Computed values

Calculations on Te substituting for S (next to 3 Nb) in a sheet of NiNb2S4Se2 (1 in 12) with DFT-HSE06 yield a DOS within ~0.4 eV of EF of 0.130 states/eV per atom.
Calculations on tetragonal PrBi2O4I [P4/mmm] with PBEsol+SOC yield a DOS within ~0.4 eV of EF of 0.768 states/eV per atom, a largest local magnetic moment (spin contribution) of 1.707 μB and a maximum absolute m_orb over all atomic sites of 1.400 μB.
Calculations on tetragonal YNiSi [I41md] with DFT-PBEsol yield a DOS within ~0.4 eV of EF of 0.722 states/eV per atom.
With DFT-PBEsol, we obtain for the point defect Ni(Co) (11-fold site) in hexagonal MnCo5Ge3 [P63/mcm] (1 out of 20) (remark: not the ground state) a DOS within ~0.4 eV of EF of 1.026 states/eV per atom, a spin polarization P close to the Fermi level of -14.97 %, a net magnetic moment of the simulation cell (spin only) of 14.7 μB and a largest local magnetic moment (spin contribution) of 2.422 μB.